Computed values

At the DFT-r2SCAN level, AlWCl8 [Cmcm] shows an energy of formation of -1.33 eV per atom. According to r2SCAN+rVV10, Mg4Te3S [Pmm2] has an energy of formation of -1.15 eV per atom. At the DFT-r2SCAN level, In23Sc8Sr [P4/mmm] shows an energy of formation of -0.38 eV per atom. At the r2SCAN+D4 level, GeAs4Te7 [P-3m1] shows an energy of formation of 0.01 eV per atom. At the DFT-r2SCAN level, OsYNaH6 [F-43m] shows an energy of formation of -0.59 eV per atom. At the r2SCAN+U level, Ni2Gd2O5 [P4/mmm] shows an energy of formation of -2.39 eV per atom. At the r2SCANh level, Al16Cu16PoSe16S15 [C2] shows an energy of formation of -0.88 eV per atom. At the DFT-r2SCAN level, Sr2NbO4Cl [Pbcm] shows an energy of formation of -3.13 eV per atom. According to r2SCANh, TiZr7O8Se8 [R3] has an energy of formation of -2.60 eV per atom. According to optB86b-vdW, Ga8P8PoSe31 [P1] has an energy of formation of -0.22 eV per atom. According to DFT-PBEsol, Ru2SrSb2 [I4/mmm] has an energy of formation of -0.41 eV per atom. At the DFT-r2SCAN level, Ba2ZnS3 [Pnma] shows an energy of formation of -1.96 eV per atom. According to r2SCAN+rVV10, YGe3 [Cmcm] has an energy of formation of -0.51 eV per atom. According to DFT-r2SCAN, Ir6VTi5 [Immm] has an energy of formation of -0.93 eV per atom. According to r2SCAN+rVV10, GeSeS [P21/c] has an energy of formation of -0.34 eV per atom. At the r2SCAN+rVV10 level, BiCd4O10B3 [Cm] shows an energy of formation of -1.91 eV per atom. At the r2SCAN+rVV10 level, Sr4Mg3Al5 [P63/mmc] shows an energy of formation of -0.22 eV per atom. According to DFT-r2SCAN, GaLi5Ge2O8 [Pc] has an energy of formation of -2.15 eV per atom. According to DFT-r2SCAN, PdBe16Sn15As32 [P-4] has an energy of formation of -0.23 eV per atom. According to DFT-r2SCAN, PbB2Se4 [P21/c] has an energy of formation of -0.27 eV per atom. At the DFT-r2SCAN level, Hf3Fe8Al [R3m] shows an energy of formation of -0.23 eV per atom. At the DFT-r2SCAN level, Ni32B23As [Pm] (treated as non-magnetic) shows an energy of formation of -0.26 eV per atom. According to DFT-r2SCAN, Be2Ru [P63/mmc] has an energy of formation of -0.34 eV per atom. According to r2SCAN+rVV10, RbTlS4 [P1] has an energy of formation of -0.51 eV per atom. At the r2SCAN+rVV10 level, Nb3Ni [Fm-3m] shows an energy of formation of 0.04 eV per atom. According to DFT-r2SCAN, Sc2Ni3Si [P63/mmc] has an energy of formation of -0.73 eV per atom. According to DFT-r2SCAN, Ca12Ti11Ge(BO3)24 [P-1] has an energy of formation of -3.01 eV per atom. At the DFT-PBEsol level, Rh2NiTb2 [Cmce] shows an energy of formation of -0.64 eV per atom. At the DFT-r2SCAN level, Co12NdB6 [R-3m] shows an energy of formation of -0.24 eV per atom. According to DFT-r2SCAN, MoNpBa2O6 [I4/m] has an energy of formation of -3.00 eV per atom. At the DFT-r2SCAN level, CsPbPS4 [Pnma] shows an energy of formation of -0.85 eV per atom. At the DFT-r2SCAN level, Zr2PbO2 [I4/mmm] shows an energy of formation of -2.29 eV per atom.